Compound	Space group	System	Theory	Softest optical mode frequency at q = 0 (negative if unstable) [cm-1]
tetragonal Ti-Cu compound TiCu3	I4/mmm, tetragonal	lattice parameters set to TiAl3 values	DFT-r2SCAN	57.42